With r2SCAN+rVV10, we obtain for NaPF$_6$ in #148 a magnetic moment per atom of 0.00 μB per atom.